First-principles data

Formula & Symmetry & Case & Functional & Remark & Top optical phonon [cm⁻¹] \\
\hline
tetragonal Pd$_{2}$CaP$_{2}$ & I4/mmm & - & r2SCAN & without LO-TO splitting & 452 \\
ZnAl2Se4 & I-4 & -3% uniaxial strain along [001] & PBE & without LO-TO splitting & 361 \\
hexagonal AlV & P$\bar{6}$m2 & +4.5% biaxial strain in the (0001) plane & PET-OMat-S (machine-learned potential) & without LO-TO splitting & 364 \\
tetragonal ZnCd$_{2}$Te$_{3}$ & I$\bar{4}$m2 & -3% uniaxial strain along [001] & bond-order (force field) & without LO-TO splitting & 236 \\
GeSiS4 & I-4 & - & MACE-MPA-0+D3(BJ) (machine-learned potential) & without LO-TO splitting & 464 \\
tetragonal SnZrBa$_{2}$O$_{6}$ & P4/mmm & +1.5% biaxial strain in the (100) plane & PBEsol & without LO-TO splitting & 655 \\
CdI2-type hafnium diselenide & - & - & optB88-vdW & without LO-TO splitting & 216 \\
trigonal Zn$_{5}$MgSe$_{3}$Te$_{3}$ & P3m1 & - & PET-OMat-S (machine-learned potential) & without LO-TO splitting & 270 \\
Mo3Fe3Ga2 & R-3m & - & MACE-MPA-0 (machine-learned potential) & without LO-TO splitting & 224 \\
tetragonal magnesium metastannate & P4mm & - & LDA & without LO-TO splitting & 698 \\
rhombohedral BiSbSe$_{3}$ & R3m & - & PBE+D3(BJ) & without LO-TO splitting & 194 \\
Ni2In3 & P-3m1 & +2% biaxial strain in the (0001) plane, other dimensions held & PBE & without LO-TO splitting & 192 \\